Relaxed structures from a DFT study of dicobalt hexacarbonyl tert-butylacetylene adsorbed on chlorinated rutile TiO2(110), with 2.6 terminal Cl and 2.6 bridging Cl per nm²

They can include metastable forms and reference structures, such as a clean host or a free molecule. Learned potentials proposed many of the starting structures, and made any amorphous part.

A slab (Cl12H24O150Ti72), relaxed in r2SCAN+rVV10 with the first 108 atoms held:
258
Lattice="17.7045 0 0 0 12.9648 0 0 0 28" pbc="T T F"
H 0.857 6.479 5
H 3.808 6.479 5
H 6.759 6.479 5
H 9.71 6.479 5
H 12.66 6.479 5
H 15.611 6.479 5
H 0.857 12.962 5
H 3.808 12.962 5
H 6.759 12.962 5
H 9.71 12.962 5
H 12.66 12.962 5
H 15.611 12.962 5
H 2.945 4.038 5.433
H 5.896 4.038 5.433
H 8.846 4.038 5.433
H 11.797 4.038 5.433
H 14.748 4.038 5.433
H 17.698 4.038 5.433
O 2.939 6.291 5.391
O 5.889 6.291 5.391
O 8.84 6.291 5.391
O 11.791 6.291 5.391
O 14.742 6.291 5.391
O 17.692 6.291 5.391
H 2.945 10.521 5.433
H 5.896 10.521 5.433
H 8.846 10.521 5.433
H 11.797 10.521 5.433
H 14.748 10.521 5.433
H 17.699 10.521 5.433
O 2.938 12.774 5.391
O 5.889 12.773 5.391
O 8.84 12.773 5.391
O 11.791 12.773 5.391
O 14.742 12.773 5.391
O 17.692 12.774 5.391
O 0 3.241 6.001
O 2.951 3.241 6.001
O 5.902 3.241 6.001
O 8.852 3.241 6.001
O 11.803 3.241 6.001
O 14.754 3.241 6.001
O 0 9.724 6.001
O 2.951 9.724 6.001
O 5.901 9.724 6.001
O 8.852 9.724 6.001
O 11.803 9.724 6.001
O 14.754 9.724 6.001
Ti 0 0 7.27
Ti 2.951 0 7.27
Ti 5.902 0 7.27
Ti 8.852 0 7.27
Ti 11.803 0 7.27
Ti 14.754 0 7.27
O 1.475 1.269 7.27
O 4.426 1.269 7.27
O 7.377 1.269 7.27
O 10.328 1.269 7.27
O 13.278 1.269 7.27
O 16.229 1.269 7.27
Ti 1.475 3.241 7.27
Ti 4.426 3.241 7.27
Ti 7.377 3.241 7.27
Ti 10.328 3.241 7.27
Ti 13.278 3.241 7.27
Ti 16.229 3.241 7.27
O 1.475 5.214 7.27
O 4.426 5.214 7.27
O 7.377 5.214 7.27
O 10.328 5.214 7.27
O 13.278 5.214 7.27
O 16.229 5.214 7.27
Ti 0 6.482 7.27
Ti 2.951 6.482 7.27
Ti 5.902 6.482 7.27
Ti 8.852 6.482 7.27
Ti 11.803 6.482 7.27
Ti 14.754 6.482 7.27
O 1.475 7.751 7.27
O 4.426 7.751 7.27
O 7.377 7.751 7.27
O 10.328 7.751 7.27
O 13.278 7.751 7.27
O 16.229 7.751 7.27
Ti 1.475 9.724 7.27
Ti 4.426 9.724 7.27
Ti 7.377 9.724 7.27
Ti 10.328 9.724 7.27
Ti 13.278 9.724 7.27
Ti 16.229 9.724 7.27
O 1.475 11.696 7.27
O 4.426 11.696 7.27
O 7.377 11.696 7.27
O 10.328 11.696 7.27
O 13.278 11.696 7.27
O 16.229 11.696 7.27
O 0 3.241 8.538
O 2.951 3.241 8.538
O 5.902 3.241 8.538
O 8.852 3.241 8.538
O 11.803 3.241 8.538
O 14.754 3.241 8.538
O 0 9.724 8.538
O 2.951 9.724 8.538
O 5.901 9.724 8.538
O 8.852 9.724 8.538
O 11.803 9.724 8.538
O 14.754 9.724 8.538
O 0.009 6.461 9.28
O 2.964 6.467 9.286
O 5.898 6.468 9.272
O 8.883 6.467 9.267
O 11.832 6.463 9.303
O 14.738 6.458 9.298
O 0.03 12.949 9.267
O 2.98 12.946 9.303
O 5.885 12.94 9.298
O 8.862 12.943 9.279
O 11.816 12.949 9.285
O 14.75 12.95 9.272
Ti 7.386 6.46 10.354
Ti 16.168 6.467 10.444
Ti 7.315 12.949 10.445
Ti 16.238 12.944 10.354
Ti 10.355 0.001 10.493
O 1.471 1.963 10.542
O 4.434 1.964 10.549
O 7.388 1.962 10.53
O 10.335 1.961 10.535
O 13.294 1.962 10.543
O 16.233 1.956 10.528
Ti 11.806 3.241 10.532
O 1.466 4.489 10.543
O 4.436 4.496 10.532
O 7.384 4.501 10.527
O 10.339 4.492 10.543
O 16.237 4.485 10.547
Ti 1.504 6.484 10.495
Ti 10.45 6.468 10.499
O 1.481 8.443 10.535
O 4.442 8.445 10.544
O 7.38 8.438 10.528
O 10.324 8.445 10.542
O 13.287 8.447 10.549
O 16.24 8.445 10.531
Ti 2.954 9.726 10.531
O 1.487 10.975 10.542
O 7.385 10.967 10.546
O 10.318 10.972 10.543
O 13.289 10.979 10.532
O 16.235 10.984 10.527
Ti 1.597 12.95 10.499
Ti 0.016 3.235 10.551
Ti 2.965 3.223 10.598
Ti 5.91 3.223 10.561
Ti 14.757 3.212 10.573
O 13.294 4.481 10.575
Ti 4.345 6.453 10.594
Ti 5.905 9.691 10.573
Ti 8.867 9.721 10.551
Ti 11.816 9.702 10.598
Ti 14.761 9.71 10.561
O 4.441 10.964 10.575
Ti 13.197 12.936 10.595
Ti 8.851 3.233 10.654
Ti 13.31 6.47 10.736
Ti 17.703 9.712 10.653
Ti 4.457 12.952 10.735
O 0.013 6.459 11.781
O 2.952 6.465 11.809
O 5.927 6.472 11.793
O 8.831 6.47 11.778
O 11.793 6.464 11.849
O 14.796 6.471 11.839
O 2.941 12.946 11.848
O 8.865 12.941 11.78
O 11.805 12.946 11.809
O 5.944 12.953 11.839
O 14.778 12.955 11.794
O 17.683 12.953 11.778
O 2.974 3.238 12.505
O 5.913 3.245 12.503
O 8.85 3.242 12.546
O 11.794 3.223 12.508
O 2.941 9.706 12.509
O 11.826 9.72 12.504
O 14.765 9.728 12.504
O 17.702 9.724 12.546
O 14.789 3.216 12.582
O 17.693 3.216 12.571
O 5.937 9.7 12.582
O 8.84 9.698 12.57
Ti 8.86 6.466 13.546
Ti 0.007 12.95 13.546
Ti 14.75 0.021 13.58
Ti 0.017 6.469 13.553
Ti 5.898 6.502 13.579
Ti 8.869 12.951 13.553
Ti 16.256 3.244 13.698
Ti 7.403 9.722 13.698
O 1.45 1.246 13.822
O 7.437 1.246 13.804
O 10.306 1.238 13.844
O 13.298 1.246 13.841
Ti 7.256 3.243 13.827
Ti 10.387 3.221 13.818
O 10.278 5.208 13.82
O 1.454 7.72 13.845
O 4.446 7.729 13.839
O 10.302 7.728 13.822
O 16.29 7.729 13.804
Ti 1.535 9.702 13.816
Ti 16.109 9.729 13.826
O 1.426 11.691 13.822
O 4.429 1.22 13.868
O 16.236 1.239 13.891
Ti 1.651 3.23 13.862
Ti 13.158 3.268 13.886
O 1.477 5.216 13.851
O 4.471 5.244 13.89
O 7.376 5.241 13.889
O 13.302 5.21 13.878
O 16.276 5.195 13.855
O 7.384 7.722 13.89
O 13.281 7.702 13.868
Ti 4.305 9.746 13.887
Ti 10.504 9.712 13.864
O 4.451 11.692 13.878
O 7.424 11.677 13.855
O 10.33 11.699 13.851
O 13.323 11.726 13.892
O 16.228 11.723 13.89
Ti 5.936 0.011 14.037
Ti 4.46 3.218 13.965
Ti 11.788 6.475 14.046
Ti 14.787 6.497 14.036
Ti 13.314 9.707 13.964
Ti 2.935 12.955 14.047
Ti 2.965 6.463 14.078
Ti 11.815 12.948 14.079
O 2.987 3.227 15.035
O 5.919 3.21 15.026
O 11.771 3.237 14.999
O 2.919 9.719 14.999
O 11.839 9.709 15.035
O 14.771 9.692 15.026
Cl 0.065 3.233 15.65
Cl 8.855 3.215 15.669
Cl 14.701 3.162 15.659
Cl 5.849 9.644 15.659
Cl 0.003 9.697 15.669
Cl 8.917 9.715 15.65
Cl 6.118 0.084 16.241
Cl 11.614 6.446 16.247
Cl 14.97 6.566 16.24
Cl 2.762 12.928 16.248
Cl 11.785 0.027 16.286
Cl 2.939 6.508 16.284
